According to r2SCAN+rVV10, amorphous Si50B45Al5 oxide (remark: a learned potential made the glass; the cells have voids; this method failed its lab check; its conductivities tend to be low) has a kAF (T = 600 K) of 0.953 W/(m·K).